DFT results

Q: What does LDA give for antipolar o-Hf0.5Zr0.5O2 (Pbca) with uncompensated V_O on 1.56% of O sites (in-plane lattice fixed to the polar phase's (111) plane at 0% biaxial strain, most stable orientation of this phase, one Hf16Zr16O63 special quasirandom structure) (remark: not checked against measurements)?
A: The shortest axis of the pseudocubic unit cell is 4.979 angstrom, the intermediate-length cell edge in the pseudocubic setting is 5.006 angstrom and the longest edge of the pseudocubic cell is 5.196 angstrom.

Q: What does r²SCAN give for tetragonal (P42/nmc) HfO2 with La on 6.25% of the cation sites and compensating vacancies on 1.56% of the O sites (clamped to the polar phase's (111) plane at +3% biaxial strain, in its own lowest orientation, one quasi-random Hf30La2O63 cell) (remark: not checked against measurements; the tetragonal cell is distorted, and is tetragonal only on average)?
A: The shortest axis of the pseudocubic unit cell is 5.158 angstrom, the intermediate-length cell edge in the pseudocubic setting is 5.160 angstrom and the longest edge of the pseudocubic cell is 5.259 angstrom.

Task: estimate the r2SCAN+rVV10 result for non-polar orthorhombic (Pbcn) HfO2 with Nd on 6.25% of the cation sites and compensating vacancies on 1.56% of the O sites (clamped to the polar phase's (111) plane at +2% biaxial strain, in its own lowest orientation, one quasi-random Hf30Nd2O63 cell) (remark: not checked against measurements).
Answer: shortest axis of the pseudocubic unit cell 5.047 angstrom, intermediate-length cell edge in the pseudocubic setting 5.206 angstrom and longest edge of the pseudocubic cell 5.500 angstrom

Q: What does r2SCAN+rVV10 give for the P21/c monoclinic phase of ZrO2 with Sc dopants at 12.5% of cation sites and charge-neutralizing O vacancies at 3.12% of sites (in-plane lattice fixed to the polar phase's (111) plane at +2% biaxial strain, most stable orientation of this phase, one Zr28Sc4O62 special quasirandom structure) (remark: not checked against measurements)?
A: The shortest axis of the pseudocubic unit cell is 4.991 angstrom, the intermediate-length cell edge in the pseudocubic setting is 5.127 angstrom and the longest edge of the pseudocubic cell is 5.333 angstrom.

Q: What does GGA-PBEsol give for La-substituted polar orthorhombic Hf0.5Zr0.5O2 with La on 12.5% of cation sites and 3.12% of the O sites vacant to compensate it (in-plane lattice fixed to the polar phase's (001) plane at +2% biaxial strain, most stable orientation of this phase, one Hf14Zr14La4O62 special quasirandom structure) (remark: not checked against measurements; the best-oriented polar phase is strongly distorted)?
A: The shortest axis of the pseudocubic unit cell is 5.052 angstrom, the intermediate-length cell edge in the pseudocubic setting is 5.208 angstrom and the longest edge of the pseudocubic cell is 5.384 angstrom.

Q: What does r2SCAN+rVV10 give for monoclinic (P21/c) Hf0.5Zr0.5O2 where Y occupies 3.12% of the cation sites and F occupies 1.56% of the anion sites (no applied stress, one SQS realization with cell contents Zr16Hf15YO63F) (remark: not checked against measurements)?
A: The shortest axis of the pseudocubic unit cell is 5.123 angstrom, the intermediate-length cell edge in the pseudocubic setting is 5.213 angstrom and the longest edge of the pseudocubic cell is 5.287 angstrom.

Task: estimate the LDA result for antipolar o-ZrO2 (Pbca) with 3.12% anion-site N doping compensated by V_O on 1.56% of O sites (epitaxially matched to polar-phase (001) at -2% in-plane biaxial strain, oriented to minimize its own energy, Zr32O61N2 cell) (remark: not checked against measurements).
Answer: shortest axis of the pseudocubic unit cell 4.920 angstrom, intermediate-length cell edge in the pseudocubic setting 5.104 angstrom and longest edge of the pseudocubic cell 5.221 angstrom

Q: What does r²SCAN give for Mg/Ta co-substituted ZrO2 (monoclinic, P21/c) with cation fractions of 6.25% and 12.5%, respectively (no applied stress, one SQS realization with cell contents Zr26Ta4Mg2O64) (remark: not checked against measurements)?
A: The shortest axis of the pseudocubic unit cell is 5.121 angstrom, the intermediate-length cell edge in the pseudocubic setting is 5.192 angstrom and the longest edge of the pseudocubic cell is 5.306 angstrom.

Q: What does LDA give for Ti:Hf0.5Zr0.5O2 in the antipolar Pbca phase, 12.5 cation% Ti (in-plane lattice fixed to the polar phase's (001) plane at -2% biaxial strain, most stable orientation of this phase, one Hf14Zr14Ti4O64 special quasirandom structure) (remark: not checked against measurements)?
A: The shortest axis of the pseudocubic unit cell is 4.854 angstrom, the intermediate-length cell edge in the pseudocubic setting is 5.068 angstrom and the longest edge of the pseudocubic cell is 5.162 angstrom.

Task: estimate the r2SCAN+rVV10 result for centrosymmetric orthorhombic (Pbcn) Hf0.25Zr0.75O2 with Ti dopants on 3.12% of the metal sites (no applied stress, one SQS realization with cell contents Zr24Hf7TiO64) (remark: not checked against measurements).
Answer: shortest axis of the pseudocubic unit cell 4.976 angstrom, intermediate-length cell edge in the pseudocubic setting 5.186 angstrom and longest edge of the pseudocubic cell 5.654 angstrom

Task: estimate the GGA-PBEsol result for polar orthorhombic (Pca21) Hf0.5Zr0.5O2 with Sr on 3.12% of the cation sites and compensating vacancies on 1.56% of the O sites (clamped to the polar phase's (001) plane at -2% biaxial strain, in its own lowest orientation, one quasi-random Zr16Hf15SrO63 cell) (remark: not checked against measurements).
Answer: shortest axis of the pseudocubic unit cell 4.939 angstrom, intermediate-length cell edge in the pseudocubic setting 5.148 angstrom and longest edge of the pseudocubic cell 5.274 angstrom

Q: What does LDA give for Sc-substituted polar orthorhombic HfO2 with Sc on 12.5% of cation sites and 3.12% of the O sites vacant to compensate it (in-plane lattice fixed to the polar phase's (111) plane at -2% biaxial strain, most stable orientation of this phase, one Hf28Sc4O62 special quasirandom structure) (remark: not checked against measurements)?
A: The shortest axis of the pseudocubic unit cell is 4.965 angstrom, the intermediate-length cell edge in the pseudocubic setting is 4.989 angstrom and the longest edge of the pseudocubic cell is 5.107 angstrom.

Task: estimate the r²SCAN result for Hf0.5Zr0.5O2:Al,H (antipolar Pbca, Al = 3.12% of cations, H = 1.56% of anions) (no applied stress, one SQS realization with cell contents Zr16Hf15AlO63H) (remark: not checked against measurements).
Answer: shortest axis of the pseudocubic unit cell 5.017 angstrom, intermediate-length cell edge in the pseudocubic setting 5.064 angstrom and longest edge of the pseudocubic cell 5.234 angstrom

Task: estimate the r2SCAN+rVV10 result for ZrO2:Nb,N (antipolar Pbca, Nb = 6.25% of cations, N = 3.12% of anions) (no applied stress, one SQS realization with cell contents Zr30Nb2O62N2) (remark: not checked against measurements).
Answer: shortest axis of the pseudocubic unit cell 5.023 angstrom, intermediate-length cell edge in the pseudocubic setting 5.078 angstrom and longest edge of the pseudocubic cell 5.255 angstrom

Task: estimate the r2SCAN+rVV10 result for yttrium-doped HfO2, antipolar orthorhombic phase (Pbca), 12.5% of cation sites doped, 3.12% of oxygen sites vacant as compensation (in-plane lattice fixed to the polar phase's (111) plane at -2% biaxial strain, most stable orientation of this phase, one Hf28Y4O62 special quasirandom structure) (remark: not checked against measurements).
Answer: shortest axis of the pseudocubic unit cell 5.035 angstrom, intermediate-length cell edge in the pseudocubic setting 5.081 angstrom and longest edge of the pseudocubic cell 5.180 angstrom

Q: What does LDA give for orthorhombic antipolar HfO2 (space group No. 61, Pbca) containing yttrium on 9.38% and vanadium on 9.38% of its cation sites (no applied stress, one SQS realization with cell contents Hf26Y3V3O64) (remark: not checked against measurements)?
A: The shortest axis of the pseudocubic unit cell is 4.940 angstrom, the intermediate-length cell edge in the pseudocubic setting is 5.000 angstrom and the longest edge of the pseudocubic cell is 5.166 angstrom.

Q: What does r2SCAN+rVV10 give for Ge/Ti co-substituted ZrO2 (monoclinic, P21/c) with cation fractions of 6.25% and 6.25%, respectively (no applied stress, one SQS realization with cell contents Zr28Ge2Ti2O64) (remark: not checked against measurements)?
A: The shortest axis of the pseudocubic unit cell is 5.104 angstrom, the intermediate-length cell edge in the pseudocubic setting is 5.134 angstrom and the longest edge of the pseudocubic cell is 5.339 angstrom.

Task: estimate the r²SCAN result for HfO2, tetragonal, S.G. P42/nmc, cation sites 3.12% Mg and 6.25% Nb (no applied stress, one SQS realization with cell contents Hf29Nb2MgO64) (remark: not checked against measurements; the tetragonal cell is distorted, and is tetragonal only on average).
Answer: shortest axis of the pseudocubic unit cell 5.057 angstrom, intermediate-length cell edge in the pseudocubic setting 5.080 angstrom and longest edge of the pseudocubic cell 5.223 angstrom

Task: estimate the LDA result for antipolar orthorhombic (Pbca) Hf0.5Zr0.5O2 with Lu on 6.25% of the cation sites and compensating vacancies on 1.56% of the O sites (clamped to the polar phase's (001) plane at +2% biaxial strain, in its own lowest orientation, one quasi-random Hf15Zr15Lu2O63 cell) (remark: not checked against measurements).
Answer: shortest axis of the pseudocubic unit cell 4.902 angstrom, intermediate-length cell edge in the pseudocubic setting 5.107 angstrom and longest edge of the pseudocubic cell 5.305 angstrom

Q: What does r2SCAN+rVV10 give for polar orthorhombic (Pca21) ZrO2 with uncompensated vacancies on 1.56% of the O sites (clamped to the polar phase's (001) plane at -2% biaxial strain, in its own lowest orientation, Zr32O63 cell) (remark: not checked against measurements)?
A: The shortest axis of the pseudocubic unit cell is 4.960 angstrom, the intermediate-length cell edge in the pseudocubic setting is 5.165 angstrom and the longest edge of the pseudocubic cell is 5.286 angstrom.

Task: estimate the GGA-PBEsol result for the polar o-phase of Hf0.5Zr0.5O2 (Pca2₁) (in-plane lattice fixed to the polar phase's (011) plane at 0% biaxial strain, most stable orientation of this phase, one Hf16Zr16O64 special quasirandom structure) (remark: not checked against measurements).
Answer: shortest axis of the pseudocubic unit cell 5.034 angstrom, intermediate-length cell edge in the pseudocubic setting 5.056 angstrom and longest edge of the pseudocubic cell 5.242 angstrom

Q: What does GGA-PBEsol give for polar orthorhombic (Pca21) Hf0.5Zr0.5O2 with Sr on 6.25% of the cation sites and compensating vacancies on 3.12% of the O sites (clamped to the polar phase's (111) plane at 0% biaxial strain, in its own lowest orientation, one quasi-random Hf15Zr15Sr2O62 cell) (remark: not checked against measurements)?
A: The shortest axis of the pseudocubic unit cell is 5.042 angstrom, the intermediate-length cell edge in the pseudocubic setting is 5.108 angstrom and the longest edge of the pseudocubic cell is 5.262 angstrom.

Task: estimate the r2SCAN+rVV10 result for antipolar orthorhombic (Pbca) ZrO2 with Al on 3.12% of the cation sites and Cl on 1.56% of the anion sites (stress-free, one quasi-random Zr31AlO63Cl cell) (remark: not checked against measurements).
Answer: shortest axis of the pseudocubic unit cell 5.030 angstrom, intermediate-length cell edge in the pseudocubic setting 5.090 angstrom and longest edge of the pseudocubic cell 5.273 angstrom

Task: estimate the r²SCAN result for the P21/c monoclinic phase of Hf0.5Zr0.5O2 with Ho dopants at 18.8% of cation sites and charge-neutralizing O vacancies at 4.69% of sites (no applied stress, one SQS realization with cell contents Hf13Zr13Ho6O61) (remark: not checked against measurements).
Answer: shortest axis of the pseudocubic unit cell 5.203 angstrom, intermediate-length cell edge in the pseudocubic setting 5.227 angstrom and longest edge of the pseudocubic cell 5.350 angstrom

Q: What does LDA give for Zn-substituted polar orthorhombic ZrO2 with Zn on 3.12% of cation sites and 1.56% of the O sites vacant to compensate it (in-plane lattice fixed to the polar phase's (001) plane at +2% biaxial strain, most stable orientation of this phase, one Zr31ZnO63 special quasirandom structure) (remark: not checked against measurements)?
A: The shortest axis of the pseudocubic unit cell is 4.948 angstrom, the intermediate-length cell edge in the pseudocubic setting is 5.114 angstrom and the longest edge of the pseudocubic cell is 5.310 angstrom.

Q: What does GGA-PBEsol give for tetragonal (P42/nmc) Hf0.25Zr0.75O2 with Y on 6.25% of the cation sites and compensating vacancies on 1.56% of the O sites (stress-free, one quasi-random Zr23Hf7Y2O63 cell)?
A: The shortest axis of the pseudocubic unit cell is 5.078 angstrom, the intermediate-length cell edge in the pseudocubic setting is 5.086 angstrom and the longest edge of the pseudocubic cell is 5.157 angstrom.

Q: What does LDA give for ZrO2, tetragonal, S.G. P42/nmc, cation sites 6.25% Ba and 12.5% Nb (no applied stress, one SQS realization with cell contents Zr26Nb4Ba2O64) (remark: not checked against measurements; the tetragonal cell is distorted, and is tetragonal only on average)?
A: The shortest axis of the pseudocubic unit cell is 5.090 angstrom, the intermediate-length cell edge in the pseudocubic setting is 5.094 angstrom and the longest edge of the pseudocubic cell is 5.242 angstrom.

Task: estimate the r²SCAN result for monoclinic (P21/c) Hf0.5Zr0.5O2 with K on 6.25% of the cation sites and compensating vacancies on 4.69% of the O sites (stress-free, one quasi-random Hf15Zr15K2O61 cell) (remark: not checked against measurements).
Answer: shortest axis of the pseudocubic unit cell 5.131 angstrom, intermediate-length cell edge in the pseudocubic setting 5.226 angstrom and longest edge of the pseudocubic cell 5.334 angstrom

Q: What does r²SCAN give for tetragonal (P42/nmc) Hf0.25Zr0.75O2 with Al on 6.25% of the cation sites and compensating vacancies on 1.56% of the O sites (stress-free, one quasi-random Zr23Hf7Al2O63 cell) (remark: not checked against measurements)?
A: The shortest axis of the pseudocubic unit cell is 5.069 angstrom, the intermediate-length cell edge in the pseudocubic setting is 5.070 angstrom and the longest edge of the pseudocubic cell is 5.216 angstrom.

Task: estimate the GGA-PBEsol result for HfO2, tetragonal, S.G. P42/nmc, cation sites 3.12% Sc and 3.12% V (no applied stress, one SQS realization with cell contents Hf30ScVO64) (remark: not checked against measurements).
Answer: shortest axis of the pseudocubic unit cell 5.046 angstrom, intermediate-length cell edge in the pseudocubic setting 5.048 angstrom and longest edge of the pseudocubic cell 5.171 angstrom

Task: estimate the GGA-PBEsol result for Ga-substituted polar orthorhombic ZrO2 with Ga on 6.25% of cation sites and 1.56% of the O sites vacant to compensate it (in-plane lattice fixed to the polar phase's (001) plane at -3% biaxial strain, most stable orientation of this phase, one Zr30Ga2O63 special quasirandom structure) (remark: not checked against measurements).
Answer: shortest axis of the pseudocubic unit cell 4.890 angstrom, intermediate-length cell edge in the pseudocubic setting 5.090 angstrom and longest edge of the pseudocubic cell 5.308 angstrom

Q: What does r²SCAN give for Pca2₁ ZrO2 with 12.5% Ti on the cation sites (in-plane lattice fixed to the polar phase's (001) plane at +2% biaxial strain, most stable orientation of this phase, one Zr28Ti4O64 special quasirandom structure) (remark: not checked against measurements)?
A: The shortest axis of the pseudocubic unit cell is 5.000 angstrom, the intermediate-length cell edge in the pseudocubic setting is 5.130 angstrom and the longest edge of the pseudocubic cell is 5.401 angstrom.